crystal, symmetry, theory, remark, energy of mixing from CdSe and CdTe in the P63mc structure [meV/atom]
Cd3Te2Se, "Cmc2_1, #36", B1WC, doubtful: it includes the strain energy of another functional's geometry, 5.312